First-principles data

Ag2Sc2SnS6 (C2/m, #12) was studied in r2SCAN, where its gap slope with pressure equals -343 meV/GPa, its calculated gap slope with log volume equals 5.42 eV and its hydrostatic bulk modulus equals 15.8 GPa.
Within r²SCAN+U, CaMn2AsO4 (C2, #5) is found to have a gap slope with pressure of -19.0 meV/GPa, a calculated gap slope with log volume of 1.57 eV, a calculated least direct gap slope with log volume of 0.72 eV and a log moment slope with log volume of 0.09.